Formula	Space group	Case	Functional	Remark	Result
Ga₂TeS	Pnnm, no. 58	-	HSE06	-	computed band gap 1.37 eV
nickel digermanide (101)	P4/mbm, no. 127	no spin	r²SCAN	-	surface energy 0.90 J/m2
LiCuAl₂S₄	P2₁, no. 4	-	r²SCAN	-	energy of formation -1.22 eV/atom
Ni2AlSn2	P-3m1	(0001) surface, no spin	PBEsol	-	work function 4.61 eV
PbMg2O4	P4122	element: O	r²SCAN	-	energy of a vacancy of O in a face 1.04 eV
Sc4AsTe4	I4/m	-	r²SCAN	-	volume 27.0 Å³/atom
Na₂₂Sb₇S₃₁ (100)	P2, no. 3	-	r²SCAN	-	surface energy 0.22 J/m2
Li₂PbTeO₆	Pnn2, no. 34	-	r²SCAN+rVV10	-	bulk modulus 99 GPa
Ba₂FeTiO₆ (101)	I4/mmm, no. 139	-	r²SCAN	-	surface energy 1.10 J/m2
Hf₁₅OsO₃₂	P1, no. 1	-	HSE06	-	computed band gap with spin-orbit coupling 2.84 eV
hafnium silicate	I4₁/amd, no. 141	-	HSE06	-	computed least direct gap 7.63 eV
CsGdI₄	Pbcm, no. 57	-	PBEsol, at the ground state's structure	-	estimated depth of Ce³⁺'s 5d level below the conduction band 0.64 eV
Li12Mg5Zn4S15	Imm2	-	HSE06	-	computed band gap 3.91 eV
CsLuHf2O6	P-31m	-	r²SCAN	-	computed band gap 4.76 eV
Ca₄Ni₃O₁₀	P2₁/c, no. 14	-	r²SCAN	-	density 4.37 g/cm³; energy above competing phases 27 meV/atom; cohesive energy 5.03 eV/atom
Co₂GaSb	P2₁, no. 4	-	r²SCAN+rVV10	the magnetic order is undecided	net moment 0.00 μB/atom